First-principles data

## polar orthorhombic (Pca21) HfO2 with Er on 6.25% of the cation sites and compensating vacancies on 1.56% of the O sites, clamped to the polar phase's (111) plane at -2% biaxial strain, in its own lowest orientation, one quasi-random Hf30Er2O63 cell
r²SCAN+rVV10 results
average Bader charge of Er: 2.19 e
average Bader charge of Hf: 2.72 e
average Bader charge of O: -1.37 e

## Er-substituted polar orthorhombic ZrO₂ with Er on 6.25% of cation sites and 1.56% of the O sites vacant to compensate it, Zr₃₀Er₂O₆₃ SQS supercell, one configuration, matched to the polar phase's (111) plane at -2% biaxial strain, own lowest-energy orientation
r²SCAN+rVV10 results
average Bader charge of Er: 2.19 e
average Bader charge of Zr: 2.68 e
average Bader charge of O: -1.35 e